DFT results

Compound	Case	Method	Remark	¹⁷O quadrupolar coupling constant C_Q [MHz]
underdense amorphous InGaZnO4 of density 5.53 g/cm³	O atom (bonded to 1 In, 1 Ga and 2 Zn at 1.85 to 2.28 Å), defect-free, quenched sample 1	LAK on r²SCAN geometries	such values missed their lab check; a learned potential made the glass	2.66